Task: estimate the ωB97X-D3(BJ) result for gaseous CuCp(py) (name: (cyclopentadienyl)(pyridine)copper).
Answer: shortest Cu-C distance (center to ligand) 2.222 Å, longest Cu-C distance (center to ligand) 2.239 Å, Cu-N distance 1.933 Å and Cp-Cu-N angle 178 degrees

Q: What does r2SCAN give for Cu on Ga's site at the As core of the 30° Shockley partial in GaAs (gallium arsenide) (F-43m) (Burgers vector 1/6⟨112⟩, line along ⟨110⟩, glide plane (111), core structure: glide set, with its core atoms paired along the line, one defect per 16.0 Å of line) (remark: not checked against measurements)?
A: The transition level above the bulk valence band (+1/0, in the bulk) is 0.01 eV, the transition level above the bulk valence band (0/-1, in the bulk) is 0.12 eV and the transition level above the bulk valence band (-1/-2, in the bulk) is 0.40 eV.

Q: What does r2SCAN ΔSCF on HSE06 geometries give for a Si atom (bonded to 4 Si at 2.35 to 2.36 Å; 8.6 Å into the Si from the interface) in a stack of Al2O3 on Si(001) (remark: atoms' shifts narrowly missed their lab check; one small model of the interface; the frozen core made Si's shifts 12% too large in test molecules)?
A: The core-level Si 2p binding-energy shift (relative to the mean line inside the Si) is 0.01 eV.

Task: estimate the LAK on r2SCAN geometries result for Ga-doped Ge (Fd-3m, 3.4×10²⁰ cm⁻³, 0.781 at.% substitutional Ga) (periodic dopants in charge state q = 0, undoped lattice parameters from r2SCAN, w/o SOC, CB edge taken as E_c(L)) (remark: not checked against measurements).
Answer: Fermi level below the valence band edge (undoped host with as many holes in rigid bands) 0.209 eV and density of states at the Fermi level (undoped host with as many holes in rigid bands) 2.6e+21 per eV per cm³

Task: estimate the optB88-vdW//rev-vdW-DF2 result for the step in which adsorbed Ru(CH2CHCH2)2 and adsorbed H react to give adsorbed Ru(CH2CHCH2) and adsorbed CH3CHCH2 on Ru(0001) (remark: the same calculation in rev-vdW-DF2 missed its lab check; the barrier may be far too high, as the path may not begin at the reactant's lowest pose).
Answer: activation barrier from the separately adsorbed reactants 1.42 eV

Q: What does PBEsol on HSE06 geometries give for Mn on Hf's site in monoclinic HfO2 (P21/c) (charge -1, spin 2, about C1 symmetry)?
A: The net spin on all the Hf atoms is 0.06 electrons, the net spin on all the Mn atoms is 3.68 electrons and the net spin on all the O atoms is 0.26 electrons.

Q: What does HSE06 give for extra H atom at an interstitial site near the amorphous ZrO2/amorphous SiO2 interface (depth of 0.8 Å in amorphous SiO2 from interface 1, 1 O neighbor(s) in charge state +1, 1 Zr neighbor(s) in charge state -1, E_F = E_VBM of a-ZrO2, referenced to molecular H2) (remark: one site in one model; includes a wider rearrangement of the stack; not converged with the cell's size; not checked against measurements)?
A: The formation energy (charge -1) is 4.19 eV.

Task: estimate the DD-RSH-CAM result for a Ni(Si) center in diamond cubic silicon.
Answer: distance from the Ni atom to its nearest neighbour, Si (charge 0) 2.37 Å, displacement of the Ni atom from the lattice site (charge 0) 0.20 Å, distance from the Ni atom to its nearest neighbour, Si (charge -1) 2.35 Å and displacement of the Ni atom from the lattice site (charge -1) 0.17 Å

Task: estimate the PBEsol ΔSCF on r2SCAN+rVV10 geometries result for a surface Ga atom (bonded to 3 O, and to Cl of the adsorbate; 1.1 Å below the adsorbate-free surface's top heavy atom) beside reacted Si2Cl6 (split into Cl5Si2 (on O and Zn) and Cl (on Ga)) on bare amorphous InGaZnO4 substrate (adsorbed at a surface density of 0.86 × 10¹⁴ per cm²) (remark: its lab check passed, but had no case like this; one small patch, and a learned potential made the glass; its calibration, in a metal, may not carry over; other products may be lower).
Answer: core-level Ga 2p3/2 binding energy (from the vacuum level of the adsorbate-free surface, calibrated to one measured line) 1123.48 eV

Task: estimate the r2SCAN result for a free-standing 1.58 nm diameter [111] nanowire of Al (aluminum) (Fm-3m) (85 atoms per unit cell, T = 300 K, transport along the wire axis) (remark: not checked against measurements).
Answer: ballistic conductance (Fermi level shifted by -0.2 eV) 22.2 G₀, ballistic conductance (Fermi level shifted by -0.1 eV) 21.0 G₀, ballistic conductance (Fermi level shifted by +0.1 eV) 16.1 G₀ and ballistic conductance (Fermi level shifted by +0.2 eV) 18.1 G₀

Q: What does PBEsol ΔSCF on r2SCAN+rVV10 geometries give for a surface Mo atom (bonded to O and 10 Mo, and to O and Mo of the adsorbate; 1.3 Å below the adsorbate-free surface's top heavy atom) beside intact adsorbed MoO2Cl2 on Mo(110) surface with a 1/2 ML (2×1) oxygen overlayer in threefold sites (adsorbed at a surface density of 0.89 × 10¹⁴ per cm²) (remark: its lab check passed, but had no case like this; partly dissociated, with a bond stretched by over 18%)?
A: The core-level Mo 3d5/2 binding energy (from the Fermi level, calibrated to one measured line) is 227.91 eV and the core-level Mo 3d5/2 binding-energy shift (relative to the substrate's own line) is 0.01 eV.

Task: estimate the r2SCAN-D4//PBE0-D3(BJ) result for the gas-phase reaction GeH2(NMe3) → GeH2 + NMe3 (remark: not checked against measurements).
Answer: bond dissociation enthalpy at 298 K 127.1 kJ/mol